HSE03 predicts that the (10-10) surface of RhZn2Al6 in P-62m (6.1 Å film) has a near-Fermi-level density of states (DOS, window half-width ≈ 0.2 eV) of 0.364 states/eV per atom.
r²SCAN+SOC gives RuN2 (001) in Pnnm, orthorhombic (6.7 Å film) a near-Fermi-level density of states (DOS, window half-width ≈ 0.2 eV) of 0.392 states/eV per atom.
PBEsol predicts that NbIr3 in P6_3/mmc, hexagonal has a near-Fermi-level density of states (DOS, window half-width ≈ 0.2 eV) of 0.373 states/eV per atom.
r2SCAN predicts that Sc6MnGa5 (001) in Immm, orthorhombic (20.8 Å film) has a near-Fermi-level density of states (DOS, window half-width ≈ 0.2 eV) of 0.372 states/eV per atom.
PBEsol predicts that SrCaAg3 (010) in Cmcm, orthorhombic (13.9 Å film) has a near-Fermi-level density of states (DOS, window half-width ≈ 0.2 eV) of 0.551 states/eV per atom.
HSE06 gives TaCo (110) in Cmcm, orthorhombic (8.5 Å film) a near-Fermi-level density of states (DOS, window half-width ≈ 0.2 eV) of 0.645 states/eV per atom.
HISS predicts that TaSeTe in P3m1, trigonal has a near-Fermi-level density of states (DOS, window half-width ≈ 0.2 eV) of 0.500 states/eV per atom and a mean carrier speed at the Fermi energy of 5.839 10⁵ m/s.
HSEsol gives La5Cu4Zn (110) in P4/mmm, tetragonal (5.1 Å film) a near-Fermi-level density of states (DOS, window half-width ≈ 0.2 eV) of 0.888 states/eV per atom.